Calculations on YSc2InN4 (space group Pmm2) (+2.4% biaxial strain in the (001) plane, other dimensions held) with HSEsol yield a calculated direct band gap of 1.749 eV.